HSE06-D3(BJ) on r²SCAN+rVV10 geometries predicts that a parallel bilayer of InSe in AbbA AbbA stacking (biaxially strained by +2%, stacking written from the bottom layer up, anion sites capitalized) (remark: not checked against measurements; sensitive to the layer spacing, which this method didn't relax) has a ΔE vs. AbbA BccB stacking of 150.88 meV per unit cell.